First-principles data

compound  symmetry  system  functional  remark  computed bandgap [eV]
ScTlGeCl6  P312  (11-20) surface, 13.4 Å film  HSEsol  -  4.4
MnIr4  I4/m  (001) surface, 7.6 Å film  HSE06  not the ground state  0.0
Cs2SiH6  Fm-3m  (110) surface, 5.9 Å film  N12  -  2.2
SnPbGe10S2Se10  Cm  -  HSE06  -  0.5
AgIn8  I4/mmm  (1 1 0) surface, 13.9 Å film  HSE06  -  0.0
Al2Si2P3Br3  P31m  -  rev-vdW-DF2  -  1.9
Sn2Cd2PbSeTe4  Cmmm  -  TPSS  -  0.0
Sc2In2Ga3N7  Cm  -  HSE12s  -  3.0
Ta3Mn  P4/mmm  (110) surface, 4.4 Å film  HISS+SOC  -  0.0
Ga3N2P  P31m  (10-10) surface, 5.1 Å film  PBEsol  -  1.1
LaPt4Si  Cmmm  -  OFR2  -  0.0
HfZr2NbN4  P4/mmm  (1 1 0) surface, 9.0 Å film  HSE06  -  0.0